Task: estimate the sX-LDA result for V_Br^0 in a sheet of bismuth selenobromide (supercell size: 36 atoms) (remark: doubtful).
Answer: ionisation energy 5.57 eV

Task: estimate the PBEsol+D3(BJ) result for the (11-20) surface of In4N3As [P3m1] (3.7 Å thick).
Answer: ionisation energy 5.30 eV

Q: What does HSE06 give for the (10-10) surface of cadmium mercury sulfide CdHgS2 [R-3m] (5.9 Å thick)?
A: The ionisation energy is 4.92 eV.

Task: estimate the TASK result for the (11-20) surface of In2GaPSb2 [P3m1] (8.7 Å thick).
Answer: ionisation energy 4.88 eV

Task: estimate the TASK result for a (010) surface slab of silicon disulfide (thickness ≈ 12 Å).
Answer: ionisation energy 7.05 eV

Q: What does PBEsol give for the (11-20) surface of In5N3As2 [R-3m] (3.5 Å film)?
A: The ionisation energy is 4.99 eV.

Task: estimate the HSE06+D3 result for a two-dimensional (2D) nanosheet of Hf3TiS4Se4 [Pm] (number of layers: 2).
Answer: ionisation energy 6.22 eV

Q: What does N12-SX give for the (11-20) surface of K-Cd-Bi compound K4CdBi2 [R-3m] (6.1 Å thick)?
A: The ionisation energy is 2.54 eV.

Q: What does r2SCAN give for the (100) surface of Hg5S2Te3 [I-4m2] (6.7 Å thick) (remark: doubtful: the cell's symmetry or starting geometry may have kept it from a lower structure)?
A: The ionisation energy is 5.09 eV.

Q: What does PBEsol give for the (110) surface of antifluorite lithium sulfide (4.0 Å thick)?
A: The ionisation energy is 5.23 eV.

Task: estimate the r2SCAN result for the (11-20) surface of BaSrSeTe [R3m] (4.6 Å thick).
Answer: ionisation energy 4.64 eV

Q: What does LDA give for the (001) surface of rock-salt strontium sulfide (9.0 Å thick)?
A: The ionisation energy is 4.75 eV.